Calculations on adsorbed Mo(CO)6 on the Si-terminated tetragonal-phase MoSi2(112) slab with a preadsorbed N(CH3)2 coverage of 3.6 nm⁻² (1.65 nm² cell) with optB88-vdW//rev-vdW-DF2 (remark: the same calculation in rev-vdW-DF2 missed its lab check on clean surfaces) yield an adsorption energy (negative if bound) of -0.60 eV.
Calculations on a surface O atom (bonded to H and 3 La, and to Hf of the adsorbate; donating an H bond to N; 0.2 Å below the adsorbate-free surface's top heavy atom) beside the adsorbed product of the step O-Hf(NEtMe)3* + H2O → O-Hf(NEtMe)2(OH)* + HNEtMe (earlier: Hf(NEtMe)4 binds at O-H and loses NEtMe as HNEtMe) on hydroxylated hexagonal La2O3(0001) (10.0 OH/nm²) (coverage 0.83 per nm²) with r²SCAN on r²SCAN+rVV10 geometries (remark: one of several forms of this termination; the surface is metastable, as it has a lower form; the product may have lower forms) yield a Bader charge of O (ground state) of -1.39 e.
With r²SCAN-D4//ωB97X-D3(BJ), we obtain for the silylation channel of the gas-phase SiH3N(CH3)2 + Si2Cl6 reaction leading to CH3N(CH3)SiH2SiCl3 + SiHCl3 (remark: not checked against measurements) a reaction enthalpy at 298 K of -11.9 kJ/mol.
With ωB97M-V//ωB97X-D3(BJ), we obtain for the gas-phase ion-pair formation e⁻ + ScCl3(NMe3) → ScCl3⁻ + NMe3⁺ + e⁻ (remark: not checked against measurements) a thermochemical threshold energy at 0 K of 7.65 eV.
Calculations on Hf on Al's site next to Hf on Al's site in α-Al2O3 (space group R-3c) (charge -2) with DFT-r2SCAN yield a Bader charge of O (one atom 1.5 Å from the defect's centre) of -1.51 e, a Bader charge of O (mean over 2 atoms 2.4 Å from the defect's centre) of -1.61 e, a Bader charge of Al (one atom 2.4 Å from the defect's centre) of 1.74 e, a Bader charge of O (one atom 2.5 Å from the defect's centre) of -1.62 e, a Bader charge of O (one atom 2.6 Å from the defect's centre) of -1.64 e and a Bader charge of Al (one atom 2.8 Å from the defect's centre) of 2.51 e.
Calculations on a Ga atom (bonded to 4 O; 3.59 Å from the defect) at an O vacancy holding two H (charge 0; as two H on metals; the missing O was bonded to 4 Zn; nearest metals Zn at 1.6 Å, Zn at 1.8 Å, Zn at 2.3 Å, Zn at 2.6 Å and Zn at 3.4 Å) in amorphous Ga-Zn oxide (Ga:Zn = 1:2) with DFT-r2SCAN (remark: such values missed their lab check; a learned potential made the glass; the sign means little, as η is near 1) yield a quadrupole coupling C_Q of ⁷¹Ga of 7.9 MHz and a field-gradient asymmetry η of 0.96.
With DFT-r2SCAN, we obtain for Ta interstitial in carbon-doped oxide (SiCOH) with CH3:Si = 2:3 (charge +1, mean over cells' lowest sites) (remark: the glass is a bond-switching model) a Bader charge of Ta of 2.38 e and a net spin moment of 0.0 μB.
Calculations on a single Ti adatom on the Fe(100) surface with RPBE (remark: functionals disagree on its spin) yield a distance to the nearest Fe atom (at its lowest site) of 2.44 Å, a height above the clean surface's outermost atom (at its lowest site) of 1.44 Å, a Bader charge (at its lowest site) of 0.69 e and a magnitude of its Hirshfeld spin moment (at its lowest site) of 1.53 μB.
With DFT-r2SCAN, we obtain for hexagonal Ti5Si3 (space group P63/mcm) (Mn5Si3-type structure, in shear on (01-10) along [2-1-10], other stresses relaxed) (remark: run without spin, though a magnetic state lies lower at the highest stress) a distance between the Ti-Ti neighbours that the load stretches most (at 17.5% shear strain) of 3.488 Å, a distance between the Ti-Ti neighbours that the load stretches most (at 21% shear strain) of 3.563 Å, a distance between the Ti-Ti neighbours that the load stretches most (at 24.5% shear strain) of 3.635 Å, a distance between the Ti-Ti neighbours that the load stretches most (at 28% shear strain) of 3.689 Å and a distance between the Ti-Ti neighbours that the load stretches most (at 29.8% shear strain) of 3.691 Å.
With DFT-r2SCAN, we obtain for the interstitial N-N pair in cubic Mo (space group Im-3m) (108-site supercell) a N-N distance (in the most stable configuration found) of 2.83 Å.
Calculations on an O atom (bonded to 4 Zn; 3.62 Å from the defect) at an O vacancy holding two H (charge 0; as two H on metals; the missing O was bonded to 4 Zn; nearest metals Zn at 1.9 Å, Zn at 1.9 Å, Zn at 2.3 Å, Zn at 2.4 Å and Zn at 3.1 Å) in amorphous In-Zn oxide (In:Zn = 1:5) with DFT-r2SCAN (remark: not checked against measurements; a learned potential made the glass; with the core hole its sign may differ) yield an initial-state O 1s binding-energy shift (relative to its element's mean in the defect-free film) of -0.27 eV and an initial-state O 1s binding-energy shift (relative to the same atom without the defect) of -0.27 eV.
Calculations on the gas-phase ion-pair formation e⁻ + V(O)Et3 → VEt3⁺ (rearranged) + O⁻ + e⁻ with PBE0-D3(BJ)//ωB97X-D3(BJ) (remark: not checked against measurements) yield a thermochemical threshold energy at 0 K of 11.11 eV.
Calculations on the band of the symmetric C-H stretch of CH3 bonded to Si (3 modes per cell) at the reacting site after the step O-H* + SiMe3(NMe2) → O-SiMe3* + HNMe2 on alpha-quartz SiO2(10-10) carrying 7.6 vicinal silanols per square nanometre (1.3 nm² cell) with rev-vdW-DF2 (remark: not checked against measurements; the product may have lower forms) yield an infrared intensity (per cell, field normal to the surface) of 9.0 km/mol.
With RPBE on r²SCAN+rVV10 geometries, we obtain for a short-circuited RuO2(100)/Hf0.5Zr0.5O2(001)/RuO2(100) capacitor with a polar Pca2_1 film and O-terminated electrodes (8 cation planes thick, ordered alloy, rutile RuO2 strained to fit the film, abrupt single-domain model, polarization counted from cubic fluorite, with 1/2 O added for each outermost cation at its top interface) (remark: not checked against measurements) an energy difference between the polarities (polarized up minus down) of -0.57 J/m².
Calculations on gaseous WCl5(OtBu) (name: (tert-butoxo)pentachlorotungsten) with r²SCAN-D4//ωB97X-D3(BJ) (remark: not checked against measurements; the ion is at best metastable) yield an adiabatic ionization energy of 9.31 eV.
With PBEsol on rescaled r²SCAN geometries, we obtain for an isolated [10-10] wire in vacuum, 0.82 nm in diameter, of hexagonal TaSi2 (space group P6222) (30 atoms per repeat, as Ta10Si20, 300 K, current along the wire) (remark: not checked against measurements) a ballistic conductance (Fermi level shifted by -0.2 eV) of 3.06 G₀, a ballistic conductance (Fermi level shifted by -0.1 eV) of 3.12 G₀, a ballistic conductance (Fermi level shifted by +0.1 eV) of 2.90 G₀ and a ballistic conductance (Fermi level shifted by +0.2 eV) of 3.21 G₀.
Calculations on N on Si's site with added H near the interface of SiO2 on Si0.75Ge0.25(001) strained to Si (3.8 Å into the Si0.75Ge0.25 from interface 1) with HISS (remark: one site in one model; shallow levels aren't counted; the passivant doesn't stay bonded at the defect) yield a stable charge across the gap of Si0.75Ge0.25 of 0.00 e.
Calculations on a vacancy of Zr in ZrSiO4 (space group I41/amd) (net spin 2 μB at charge +2 and 1 μB at charge +1) with DD-r²SCAN + one-dimensional multiphonon theory with HSE06 coupling (remark: a real capture probably passes through an excited state; from an extrapolated curve; depends on where the coupling is taken; such values missed their lab check badly, and real capture can be far faster) yield a direct multiphonon capture cross-section at 300 K (hole capture at charge +1) of 3.1e-18 cm².
Calculations on a pair made of calcium substituting for aluminum and a nitrogen vacancy defect in wurtzite AlN (space group P63mc) (net spin 0 μB at charge 0 and 1 μB at charge -1) with DD-r²SCAN yield a transition level above valence band (0/-1) of 5.11 eV and a transition level below conduction band (0/-1) of 1.53 eV.
With BEEF-vdW on rev-vdW-DF2 geometries, we obtain for an ordered monolayer of the aminosilane C16H21NSi (O-H* + R-SiMe2(NMe2) → O-SiMe2R* + HNMe2, R = biphenyl-4-yl) on fully OH-capped 4H-SiC(0001) surface, one OH per topmost Si (2.44 molecules per nm², 1 per cell) (remark: not checked against measurements; on the hexagonally stacked one of this polytype's two terraces) a reaction energy per molecule (from the uncoated surface and the gas, negative if favourable) of 0.03 eV.
With r²SCAN on HSE06 geometries, we obtain for sulfur substituting for oxygen in ordered Hf0.5Zr0.5O2 (space group Pc) (polar orthorhombic phase, Hf and Zr in alternate (001) planes, charge +1, spin 1/2, on the O site with 2 Hf and 1 Zr at a mean 2.11 Å, about C1 symmetry, nucleus: O with 2 Hf at 2.05 to 2.26 Å and 1 Zr at 2.17 Å, 2.74 Å from the atom with the most spin) (remark: this charge is never the stable one; in a test radical the isotropic part was over 25% off the all-electron value) an isotropic ¹⁷O hyperfine coupling a of -32.8 MHz and an axial ¹⁷O hyperfine coupling b (A∥ = a + 2b) of -18.8 MHz.
With transition-state theory with Eckart tunneling on PBE0-D3(BJ)//ωB97X-D3(BJ), we obtain for the gas-phase abstraction Ti(CH3)2Cp2 + Cl → Ti(CH2)(CH3)Cp2 + HCl (remark: not checked against measurements; in ωB97M-V at 300 °C it's limited by collisions, so only an upper bound; overstated, as the saddle lies below the reactants) a log10 of the rate constant in cm³ molecule⁻¹ s⁻¹ (100 °C, high-pressure limit) of -9.4, a log10 of the rate constant in cm³ molecule⁻¹ s⁻¹ (200 °C, high-pressure limit) of -9.3, a log10 of the rate constant in cm³ molecule⁻¹ s⁻¹ (300 °C, high-pressure limit) of -9.3 and a log10 of the rate constant in cm³ molecule⁻¹ s⁻¹ (400 °C, high-pressure limit) of -9.3.
Calculations on an O atom (bonded to 1 In and 2 Ga at 1.82 to 2.12 Å) in amorphous In-Ga oxide (In:Ga = 1:2) (defect-free, quenched sample 3) with HSE06 on r²SCAN geometries (remark: such values missed their lab check; a learned potential made the glass) yield a quadrupole coupling C_Q of ¹⁷O of 4.17 MHz.
With r²SCAN ΔSCF on r²SCAN+rVV10 geometries, we obtain for an O atom (bonded to C; accepting an H bond from O; one of 5 alike) of intact adsorbed Mo(CO)6 on hydroxyl-terminated monoclinic HfO2 (-111) (terminal OH: 2.3 nm⁻², bridging OH: 2.3 nm⁻², H2O: 2.3 nm⁻²) (coverage 0.76 per nm²) (remark: its lab check passed, but had no case like this) a core-level O 1s binding energy (from the vacuum level of the adsorbate-free surface, calibrated to one measured line) of 539.32 eV, a core-level O 1s binding-energy shift (relative to the substrate's own line) of 4.58 eV, an initial-state part of the O 1s shift (relative to the substrate's own line) of 3.77 eV and a final-state (screening) part of the O 1s shift (relative to the substrate's own line) of 0.81 eV.
With DFT-r2SCAN, we obtain for an Mg atom inserted into amorphous TaN (relaxed from the largest voids, mean over sites) (remark: this method missed its lab check; a learned potential made the glass; an estimate, as the glass settled further at some sites; some hops end in hardly any well; single hops understate the barrier to diffusion) a solution energy at the easiest hop's saddle (against bulk Mg) of 2.20 eV.
Calculations on gaseous GaMe2Ph (name: dimethyl(phenyl)gallium) with binary-encounter-Bethe (BEB) theory on G0W0 levels//ωB97X-D3(BJ) (remark: not checked against measurements) yield an electron energy at the peak of the ionization cross section of 72 eV.
With a mean-field microkinetic model on RPBE//rev-vdW-DF2 (worse than guessing on published processes), we obtain for thermal ALD of ZrAl3 on Al-terminated D023-ZrAl3(110) from ZrI4, then AlH3(N(CH3)3) (doses: 10 Pa for 2 s then 100 Pa for 10 s, with 5 s purges) (remark: this model missed its lab check; some by-products' volatility is assumed; the cycles deposit an excess of the co-reactant's metal; the co-reactant alone keeps depositing its own metal) a net Al growth per cycle (100 °C) of 300 atoms/nm² and a net Zr growth per cycle (100 °C) of 0.058 atoms/nm².
Calculations on a near-interface Ga dangling bond backed by three As, Al2O3 on In0.5Ga0.5As(110) (0.8 Å into the In0.5Ga0.5As from interface 2, the lower (110) face of In0.5Ga0.5As against Al2O3, total charge 0, reaction: Ga-H → H in one of that atom's back bonds) with RPBE + transition-state theory with a kT/h prefactor (remark: one path at one site in one model; the bonds that change differ from those named; not checked against measurements) yield a log10 of the zero-point-corrected forward rate per second (at 125 °C) of -3.6, a log10 of the zero-point-corrected forward rate per second (at 400 °C) of 3.4, a log10 of the zero-point-corrected reverse rate per second (at 125 °C) of 7.9 and a log10 of the zero-point-corrected reverse rate per second (at 400 °C) of 10.2.
With harmonic transition-state theory on RPBE//rev-vdW-DF2, we obtain for the reaction Ni(tmeda)Cl* + Al(C2H5)3Cl* → Ni(tmeda)(C2H5)Cl* + Al(C2H5)2Cl* on Al-terminated NiAl(100) (tmeda: tetramethylethylenediamine) (remark: close to its periodic image, so may depend on the cell's size; a much lower path may exist; only an estimate, as no saddle converged; further bonds break past the saddle) a log10 of the forward rate constant in s⁻¹ (200 °C, per site at unit coverages) of -23.6, a log10 of the forward rate constant in s⁻¹ (300 °C, per site at unit coverages) of -17.5 and a log10 of the forward rate constant in s⁻¹ (400 °C, per site at unit coverages) of -13.3.
Calculations on iridium substituting for tellurium in alpha-TeO2 (space group P41212) with DFT-HSE06 (remark: spin-orbit coupling matters here, and is left out; less sure for a partly filled d or f shell; a charge may not be stable; the host's gap may be too narrow) yield a transition level above valence band (-1/-2) of 2.68 eV, a transition level below conduction band (-1/-2) of 1.52 eV, a transition level above valence band (-2/-3) of 2.72 eV and a transition level below conduction band (-2/-3) of 1.47 eV.
Calculations on an O atom (bonded to 2 In, 1 Ga and 1 Zn; 3.22 Å from the defect) at an O vacancy with one H 2.4 Å away (charge -1; as H on metal; the missing O was bonded to 3 In and 1 Ga; the metals nearest to the vacant site are Ga at 1.4 Å, In at 1.9 Å, In at 2.1 Å, In at 2.5 Å and Ga at 3.4 Å) in amorphous InGaZnO4 (a-InGaZnO4) with LAK on r²SCAN geometries (remark: such values missed their lab check; a learned potential made the glass; it may ionize in a larger cell; metals trap two of the electrons, and in HSE06 such forms are almost never as stable as charge +1) yield a quadrupole coupling C_Q of ¹⁷O of 2.08 MHz.
Calculations on CHF3 on GaN(0001) terminated by a 3:1 mix of OH and H2O on the top Ga atoms (coverage 0.95 per nm², intact) with r²SCAN+rVV10 (remark: the slab has an unscreened polarization field; the surface is metastable, as it has a lower form) yield a net Bader charge on the adsorbate of -0.03 e and a vacuum level shift on adsorption of 0.49 eV.